Simulation summary

formula  symmetry  case  functional  volume [Å³ per atom]
Tl$_5$Pd$_{14}$CoBH$_4$  #83  -  r²SCAN  13.8
AuSr$_3$PO$_2$  #2  NSP calculation  r²SCAN  20.4
IrMg$_3$O$_5$  #2  -  r²SCAN  10.6
Mg2HfCrC2N2  P63/mmc  -  r²SCAN  10.7